GeSSe, sheet, -1% biaxial strain in its plane / PBE+D3(BJ) (remark: without LO-TO splitting) / top zone-centre optical mode 361 cm^-1
monoclinic RbLaAl2As2 (Pm) / DFT-PBE / unit-cell edge length a 5.664 angstrom / b lattice parameter 4.115 angstrom / cell parameter along the c axis 8.846 angstrom / density ρ 3.534 g/cm³ / nearest-neighbor distance averaged over all atoms 2.805 angstrom / cell angle beta (conventional cell) 102.6 deg
cubic ZrRu3C (Pm-3m), strained +3% in shear between [001] and [110] / SCAN / density of electronic states g(E) within roughly 0.2 eV on either side of the Fermi level 0.269 states/eV per atom / strain energy per atom 5.875 meV per atom / τ_shear 4.622 GPa
PbMnCl2I2, two-dimensional crystal, isotropic in-plane strain of +4.8% / DFT-PBEsol / directionally averaged hole effective mass (harmonic mean) 2.103 m₀ / largest local magnetic moment (spin contribution) 4.429 μ_B / strain energy per atom 20.93 meV per atom / average in-plane stress (tensile positive) 1.365 N/m